DFT results

Crystal	Symmetry	System	Theory	Remark	E_f [eV]
CdAs2	Pna21	neutral Cd vacancy defect (Vac_Cd), Cd-rich case, periodic cell with 24 atoms	PET-OMAD-S (machine-learned potential)	-	1.2
Ag3Ba5	Fmmm	neutral Ba self-interstitial (Ba_i), Ba-rich case, periodic cell with 32 atoms	DFT-PBEsol	-	1.4
Zr2CoAl8	P4/mmm	neutral Al vacancy (site 3 of 3), 33-atom cell, from the pure elements	DFT-PBEsol	-	2.0
As8Te3	C2/m	neutral As vacancy defect (Vac_As) (site 4 of 4), Te-rich case, periodic cell with 33 atoms	rMS-RPBEl	doubtful: it includes the strain energy of another functional's geometry	1.4